SnSiGe2 (I212121, #24) by DFT (PBE) (remark: doubtful: it includes the strain energy of another functional's geometry) → energy of mixing from SiGe3 and Sn3Si in the P-4m2 structure 18.80 meV/atom